Calculated properties

Q: What does MS1 give for ScSiO (R-3m, #166)?
A: The enthalpy of formation is -2.1 eV atom⁻¹.

Task: estimate the TM result for Zr<sub>3</sub>NbCN<sub>3</sub> (Amm2, #38).
Answer: mean atomic volume 12 Å³ per atom

Task: estimate the TASK result for TlInF6 (R-3).
Answer: calculated electronic band gap 4.4 eV

Q: What does GFN1-xTB (tight binding) give for In<sub>4</sub>Ga<sub>2</sub>AlP<sub>7</sub> (R3m, #160) (uniaxially strained by -0.5% along [1-100])?
A: The total energy per atom referenced to zero strain is 0.186 meV/atom and the stress along the uniaxial loading direction (positive for tension) is -0.398 GPa.

Task: estimate the hybrid DFT (HSE06) result for Cd3BeS2Te2 (Pm) (-0.75% biaxial strain in the (001) plane).
Answer: calculated electronic band gap 1.3 eV

Q: What does AM05 give for Cr2MoVN4 (P3m1) (P3m1 order with 4% unlike pairs) (remark: doubtful: it includes the strain energy of another functional's geometry)?
A: The ΔE relative to the P-6m2 ordered structure (18% unlike pairs) is 9.103 meV/atom.

Task: estimate the MACE-MPA-0 (machine-learned potential) result for Sc<sub>2</sub>SnSb (Cmcm, #63).
Answer: incompressibility 67 GPa

Task: estimate the hybrid DFT (HSE06) result for alpha-nickel molybdate (+2.4% (100) biaxial strain) (remark: doubtful).
Answer: directionally averaged hole effective mass (harmonic mean) 1.842 mₑ